Simulation summary

According to transition-state theory on rev-vdW-DF2//r2SCAN+rVV10, the reaction O-H* + Hf(OiPr)4 → O-Hf(OiPr)3* + iPrOH (Hf(OiPr)4 = tetraisopropoxohafnium) at a full inhibitor layer of acetic acid (bound by AcOH + OH* → C2H3O2* + H2O; 3.4 per nm²) on amorphous SiO2 with 4.1 OH per nm² (1.45 nm² cell, gas at 10 Pa) (remark: not checked against measurements; from a constrained structure, not a true saddle; one patch of a glass that a learned potential made; the slab has a lower form; the true top may be higher; with estimated vibrations) has an Arrhenius activation energy for reaction from the adsorbed state (250 °C) of 0.83 eV, a decadic logarithm of the rate coefficient in s⁻¹ for reaction out of the adsorbed state at 250 °C of 6.1, a lg(k$_{rev}$/s⁻¹), T = 250 °C of 9.5 and a log10 of the reactive sticking probability at 250 °C of -4.9.